Simulation summary

crystal & space group & case & method & remark & substitution energy [eV] \\
\hline
Mo$_{4}$Ta$_{2}$W$_{3}$ & P$\bar{3}$m1, No. 164 & Hf at the Mo position (next to 1 Mo, 3 Ta and 4 W), 1 in every 16 substituted & HSE & doubtful: it includes the strain energy of another functional's geometry & 0.8 \\
Al$_{2}$Ni$_{2}$Sc & P4/nmm, No. 129 & Ta at the Sc position, 1 in every 8 substituted & MS-B86bl & doubtful: it includes the strain energy of another functional's geometry & 1.6 \\
FePt2Ni & P4/mmm & Mn substituting for Fe, 1 in 8 & GGA-PBEsol & - & -0.4 \\
Ba$_{2}$CuNPd & P4/mmm, No. 123 & C at the N position, 1 in every 6 substituted & HSE & - & 2.5 \\
Ti2TaW2N5 & P3m1 & S substituting for N (next to 3 Ta and 3 Ti), 1 in 20 & HSE & - & 2.2 \\
Mg3TiZn8 & P3m1 & In substituting for Mg (next to 4 Mg and 12 Zn), 1 in 9 & MS1 & doubtful: it includes the strain energy of another functional's geometry & 0.5 \\
Sn2Sb2STe4 & P-3m1 & Br substituting for Te (6-fold site), 1 in 16 & MACE-MPA-0 (machine-learned potential) & doubtful: it includes the strain energy of another functional's geometry & -0.4 \\
KTlO2 & R-3m & H substituting for O, 1 in 26 & HSE & - & 3.1 \\
InSbSe3 & - & Pb substituting for In in a sheet, 1 in 4 & GGA-PBEsol & - & 0.7 \\
MoS$_{3}$TaTe & Pm, No. 6 & As at the S position (site 1 of 6), 1 in every 12 substituted & MACE-MPA-0 (machine-learned potential) & doubtful: it includes the strain energy of another functional's geometry & 1.3 \\
dihafnium sulfide (Hf$_{2}$S) & P6$_{3}$/mmc, No. 194 & Mo at the Hf position, 1 in every 16 substituted & rMS-RPBEl & doubtful: it includes the strain energy of another functional's geometry & 2.0 \\
Ni$_{2}$PdSc$_{3}$ & P4/mmm, No. 123 & Co at the Ni position, 1 in every 8 substituted & HSE & - & 0.8 \\